DFT results

We ran DFT-r2SCAN on ScCo2Si3 in C2/m and found that its permittivity at 633 nm (ε1) is 6.6 and its permittivity at 633 nm (ε2) is 17.
We ran DFT-r2SCAN on LaPaPt₂Ge₂ in P3̄m1, #164 and found that its permittivity at 633 nm (ε1) is 5.2 and its permittivity at 633 nm (ε2) is 14.
When HfRuC in P6̄2m, #189 is calculated with DFT-r2SCAN, the permittivity at 633 nm (ε1) is 17 and the permittivity at 633 nm (ε2) is 17.
When BaRhAgSn₂ in I4̄m2, #119 is calculated with DFT-r2SCAN, the permittivity at 633 nm (ε1) is 0.47 and the permittivity at 633 nm (ε2) is 9.0.